ZnHg$_3$S$_2$Se$_2$ (space group Pmm2), neutral Se vacancy, 32-atom cell, μ$_i$ = μ$_i$(pure element) | DFT (LDA) (remark: doubtful: it includes the strain energy of another functional's geometry) | defect formation energy 1.9 eV
Mo$_8$Ta$_3$ (space group C2/m) | r²SCAN+rVV10 | atomic volume 16 Å³/atom